Computed values

Compound & Space group & Case & Method & Result \\
\hline
base-centered orthorhombic (BCO) NiTi & - & (001)-plane biaxial strain: -1.5%, cell clamped out of plane & TM & electronic DOS in a window of about ±0.2 eV centered on the Fermi energy 0.639 states/eV per atom; average Fermi velocity 2.184 10⁵ m/s \\
Ge1 Sb1 Si1 & P-3m1 & - & HSE06 & electronic DOS in a window of about ±0.2 eV centered on the Fermi energy 0.026 states/eV per atom \\
S1 Se3 Ti2 & Pm & - & HSE06+D3(BJ) & electronic DOS in a window of about ±0.2 eV centered on the Fermi energy 0.104 states/eV per atom \\
Ag1 As2 Ba1 Zn1 & I-4m2 & in the BaCuZnAs2 lattice & HISS+SOC & electronic DOS in a window of about ±0.2 eV centered on the Fermi energy 0.324 states/eV per atom \\
C1 Mo1 N2 Nb3 & Imm2 & - & LDA & electronic DOS in a window of about ±0.2 eV centered on the Fermi energy 0.387 states/eV per atom \\
Ta2Nb7 & C2/m & +2% biaxial strain in the (100) plane, other dimensions held & PBEsol & electronic DOS in a window of about ±0.2 eV centered on the Fermi energy 1.500 states/eV per atom; energy difference ΔE with respect to the unstrained lattice 16.63 meV/atom; mean biaxial stress (tension positive) 7.190 GPa \\
Nb2 Pd1 Pt1 & P4/mmm & - & optB88-vdW & electronic DOS in a window of about ±0.2 eV centered on the Fermi energy 0.750 states/eV per atom \\
fluorite-type PtGa2 & Fm-3m & +1% uniaxial strain along [001] & PBEsol & electronic DOS in a window of about ±0.2 eV centered on the Fermi energy 0.379 states/eV per atom; average Fermi velocity 10.54 10⁵ m/s; intraband plasma frequency ωp (isotropic average) 8.290 eV; basal-plane Drude plasma energy ħω_p 8.214 eV; c-axis unscreened plasma energy 8.439 eV; (ρλ)_avg over directions 8.046 10⁻¹⁶ Ω m² \\
Pd1 Ta3 Zn2 & P4/mmm & - & SCAN & electronic DOS in a window of about ±0.2 eV centered on the Fermi energy 0.512 states/eV per atom \\
B11 TiCu & - & (100)-plane biaxial strain: +2.4%, cell clamped out of plane & r²SCAN & electronic DOS in a window of about ±0.2 eV centered on the Fermi energy 0.614 states/eV per atom; average Fermi velocity 3.758 10⁵ m/s; energy difference ΔE with respect to the unstrained lattice 15.30 meV/atom; mean biaxial stress (tension positive) 6.759 GPa \\
Ga1 O6 V3 & R3 & in the ScV3O6 lattice & r²SCAN & electronic DOS in a window of about ±0.2 eV centered on the Fermi energy 0.318 states/eV per atom; spin polarization P close to the Fermi level 100 %; highest spin moment of any atom 1.690 μB \\
Ir1 Li1 Mg1 Sn1 & F-43m & - & HISS & electronic DOS in a window of about ±0.2 eV centered on the Fermi energy 0.322 states/eV per atom; average Fermi velocity 9.843 10⁵ m/s; G_VRH 54.23 GPa; VRH Young's modulus 141.1 GPa; elastic stiffness constant C11 153.1 GPa; elastic stiffness constant C12 100.3 GPa \\